Computed values

With r²SCAN+rVV10, we obtain for the band of the bend of CH bonded to two C (mixed with the motion of the slab's own bonds; the 7th highest in wavenumber of 7 such; one mode per cell) at the reacting site after the step O-H* + SiPh(OMe)3 → O-SiPh(OMe)2* + MeOH on α-cristobalite SiO2(101) with 4.9 single silanols per nm² (1.6 nm² cell) (remark: not checked against measurements; the product may have lower forms; less sure, as it couples to atoms that were held) an out-of-plane IR intensity per cell of 0.9 km/mol. With r2SCAN, we obtain for a Zn atom (neighbours O at 1.85, 1.85 and 2.06 Å; nearest metal Zn at 3.15 Å; 3.97 Å from the defect) at interstitial H (charge +1; as a hydroxyl; nearest metals Zn at 2.7 Å, Zn at 2.7 Å, Zn at 2.7 Å, Zn at 3.5 Å and In at 3.8 Å) in low-density a-InGaZnO4 model with ρ = 5.24 g·cm⁻³ (remark: not checked against measurements; a learned potential made the glass; without the cell's charged background, about 0.2 eV higher per unit of positive charge; with the core hole its sign may differ) an initial-state Zn 1s core-level shift (CLS) from the mean Zn binding energy in the defect-free film of 0.48 eV and a Zn 1s binding energy shift without final-state effects, relative to the same atom in the absence of the defect of 0.60 eV. Calculations on the reaction O-[C3H9Si]* + HfCp2Cl2 → O-Hf(C5H5)2Cl* + [C3H9Si]Cl (HfCp2Cl2 = dichlorobis(cyclopentadienyl)hafnium) at a full inhibitor layer of (dimethylamino)trimethylsilane (bound by SiMe3(NMe2) + H* → SiC3H9* + C2H7N; 2.5 per nm²) on amorphous HfO2 film surface with an areal OH density of 6.7/nm² (supercell area 1.19 nm², p_gas = 10 Pa) with transition-state theory on optB88-vdW//r²SCAN+rVV10 (remark: not checked against measurements; a higher saddle may lie on the way; an unconfirmed saddle; one patch of a glass that a learned potential made; with estimated vibrations) yield a lg(r_net / s⁻¹) per site, competing pathways excluded, T = 150 °C of -30.5, a lg(r_net / s⁻¹) per site, competing pathways excluded, T = 250 °C of -24.8 and a lg(r_net / s⁻¹) per site, competing pathways excluded, T = 350 °C of -20.8. Calculations on an Al atom (bonded to 2 H and N, and to O of the surface) of intact adsorbed AlH3(NMe3) on Ru(0001)-p(2×2)-O (θ = 1/4, hcp sites) (coverage 0.99 × 10¹⁴ cm⁻²) with r²SCAN+rVV10 (remark: at best metastable, as a reacted form is lower) yield a bond distance R(Al–H) of 1.60 angstrom, a bond distance R(Al–N) of 2.14 angstrom, an Al–O(surf) bond length of 1.99 angstrom and a z coordinate relative to the highest non-hydrogen atom of the slab without adsorbate of 1.5 angstrom.